formula & space group & theory & result \\
\hline
La4Ni3Sn8 & Pmm2 & r2SCAN+rVV10 & density 7.59 g/cm³; energy above competing phases 0 meV/atom; cohesive energy 4.70 eV/atom; states at Fermi level 0.45 per eV per atom \\
Bi2In2Te5 & P-3m1 & vdW-DF-cx & density 7.42 g/cm³; energy above competing phases 7 meV/atom; states at Fermi level 0.31 per eV per atom \\
CaPd2Pt3 & P6/mmm & r2SCAN & density 12.89 g/cm³; energy above competing phases 11 meV/atom; cohesive energy 5.10 eV/atom; states at Fermi level 0.58 per eV per atom \\
(H3O)MgZr2(HSO4)(SO4)5·3H2O & P1 & r2SCAN+rVV10 & density 2.73 g/cm³; energy above competing phases 36 meV/atom; cohesive energy 4.58 eV/atom \\
FeRh6Ga5 & Cmmm & r2SCAN & density 10.50 g/cm³; energy above competing phases -1 meV/atom; cohesive energy 4.96 eV/atom; states at Fermi level 0.31 per eV per atom \\
Ca3EuO4 & P4/mmm & r2SCAN & density 4.83 g/cm³; energy above competing phases 31 meV/atom; cohesive energy 5.61 eV/atom; states at Fermi level 0.10 per eV per atom \\
La2(HPO3)3 & Pnma & r2SCAN & density 4.00 g/cm³; energy above competing phases 38 meV/atom; cohesive energy 5.46 eV/atom \\
Sb4Se3S3 & P2_1/m & r2SCAN+rVV10 & density 5.16 g/cm³; energy above competing phases 1 meV/atom; cohesive energy 3.15 eV/atom \\